compound  space group  case  theory  remark  enthalpy of formation [eV per atom]  measured
N2 Ta1 Ti2 V1  #99  -  MS1  -  -1.15  -
SnZnS2  P63mc  -  DFT-LDA  doubtful: it includes the strain energy of another functional's geometry  -0.53  -
Ga1 Ru2 V1  #221  -  r2SCAN meta-GGA  -  -0.51  -
Fe1 In4  #229  -  r2SCAN meta-GGA  -  0.14  -
B13 C2  #166  -  HSE06 hybrid DFT  -  -0.07  -
Co6 Ge4 Pt1  #156  -  DFT (PBEsol)  -  -0.13  -
Ag1 Ta1  #129  -  r2SCAN+rVV10  doubtful: it includes the strain energy of another functional's geometry  0.31  -
Al3 Pt3 Ti2  #166  -  BEEF-vdW  -  -0.69  -
Eu1 Hg2  #191  -  DFT (PBEsol)  -  -0.59  -
Cr1 P1 Pt5  #123  FM  DFT-LDA  doubtful: it includes the strain energy of another functional's geometry  -0.29  -
Mo1 Nb1 V8  #12  -  MACE-MPA-0 (machine-learned potential)  -  -0.01  -
silver aluminum disulfide  #166  -  DFT (PBEsol)  -  -0.74  -
Cd3 S3 Se2 Sn2  #160  -  r2SCAN meta-GGA  doubtful: it includes the strain energy of another functional's geometry  -0.50  -
As2 Bi1 Sn1  #160  -  BEEF-vdW  -  0.06  -
Au2AlF5  Immm  -  DFT (PBEsol)  -  -1.83  -
B4 Co3 Fe1  #6  -  DFT-LDA  doubtful: it includes the strain energy of another functional's geometry  -0.48  -
C6 Ge2 Nb3 Si5  #156  -  r2SCAN+rVV10  -  0.03  -
Ag2 Cd1 Se3 Sn1 Te1  #8  -  N12  -  -0.26  -
Mn2CoInN  P4/mmm  -  SCAN  doubtful  -0.24  -
O3 Sn1 Ti1  #167  -  optB88-vdW  doubtful: it includes the strain energy of another functional's geometry  -2.52  -
Cs3 F1 S1  #221  -  TM  -  -1.71  -
Sr3RuFe2Se9  P-3m1  -  r2SCAN meta-GGA  doubtful  -0.82  -
B1 In4 P4 Sb1  #44  -  GAM  -  0.25  -
diindium tritelluride  #44  -  PET-MAD-S 1.6 (machine-learned potential)  doubtful: it includes the strain energy of another functional's geometry  -0.46  In2Te3 (F-43m): formation enthalpy = -47.4 kcal/mol (298 K, combustion calorimetry)